| Compound | Symmetry | Case | Functional | Remark | Result |
|---|---|---|---|---|---|
| Mn2AlSi2 | P-3m1 | - | MACE-MPA-0 (machine-learned potential) | not the ground state | formation energy -0.3 eV per atom |
| ordered Sc0.5In0.5N | Pmmn | - | r2SCAN meta-GGA | - | density 6.455 g/cm³; mean distance to the nearest neighbour 2.258 Å; lattice constant a 3.260 Å; lattice constant b 4.596 Å; lattice constant c 6.448 Å; mean distance from the In site to its 6 nearest neighbours 2.321 Å |
| ordered Sc0.5Al0.5N | R3m | - | HSE06 hybrid DFT | - | computed smallest direct gap 3.943 eV |
| Ti3Ru | Immm | +2% biaxial strain in the (001) plane, other dimensions held | r2SCAN meta-GGA | - | mean distance to the nearest neighbour 2.631 Å; shortest distance from Ti to its first shell of neighbours 2.581 Å; longest distance from Ti to its first shell of neighbours 3.367 Å |